According to HSE06, Mg₂PbO₄ in Fd-3m, no. 227 (remark: without LO-TO splitting) has a highest-frequency Γ mode without LO–TO splitting of 676 cm⁻¹.

According to PET-OMat-S (machine-learned potential), CoPdAg₂In in P3m1, no. 156 (remark: without LO-TO splitting) has a highest-frequency Γ mode without LO–TO splitting of 198 cm⁻¹.

According to HSE06, VPt in P2₁/m, no. 11 (at the lattice parameters of VNi) (remark: without LO-TO splitting) has a highest-frequency Γ mode without LO–TO splitting of 361 cm⁻¹.

At the LDA level, ZnNbF₆ in P312, no. 149 (remark: doubtful: a missing or small moment may come from starting with too little spin, or none; without LO-TO splitting) shows a highest-frequency Γ mode without LO–TO splitting of 622 cm⁻¹.